Calculated properties

Within LDA, KTlO2 [P-3m1] (on the lattice of KInO2) is found to have a calculated direct gap Eg,dir of 1.203 eV. K1 O6 Sc1 Ti2 [No. 44] (lattice parameters set to KScHf2O6 values) was studied in HSE06, where its calculated direct gap Eg,dir equals 3.702 eV. ZnTl2Se4 [I-4] (on the lattice of ZnIn2Se4) was studied in r²SCANh, where its calculated direct gap Eg,dir equals 1.060 eV. silver tungsten sulfide (Ag2WS4) [No. 121] was studied in DD-r²SCANH, where its calculated direct gap Eg,dir equals 2.829 eV. Within PBE0, Mg2 S1 Se4 Zn3 [No. 160] (ε_biax = -1.6% in the (10-10) plane) is found to have a calculated direct gap Eg,dir of 3.313 eV, a strain energy Es of 3.895 meV atom⁻¹ and an average of the two in-plane principal stresses (tension taken as positive) of -1.659 GPa. Within HSEsol, Al1 B2 P3 [No. 156] (-0.75% axial strain in the [0001] direction) is found to have a calculated direct gap Eg,dir of 2.252 eV. Cu2CdSiS2Te2 [C2] (-2% uniaxial strain along [001]) was studied in PBEsol, where its calculated direct gap Eg,dir equals 0.634 eV. As1 Ca1 H1 [No. 11] (lattice parameters set to SrAsH values) was studied in PBEsol0+SOC, where its calculated direct gap Eg,dir equals 2.043 eV. 4H-zinc sulfide (under 5 GPa pressure) was studied in HSE06, where its calculated direct gap Eg,dir equals 3.624 eV. Measurements on ZnS (4H, P63mc) at ambient pressure find a band gap of 3.85 eV. wurtzite zinc selenide was studied in GW (G0W0@HSE06), where its calculated direct gap Eg,dir equals 2.969 eV. Measurements on it find a band gap of 2.8 eV (wurtzite, 300 K, direct). Within r²SCAN+rVV10, Hg2 Mg1 Te5 Zn2 [No. 44] is found to have a calculated direct gap Eg,dir of 0.804 eV. As1 Li1 O1 Sr2 [No. 123] was studied in HSE06, where its calculated direct gap Eg,dir equals 0.543 eV.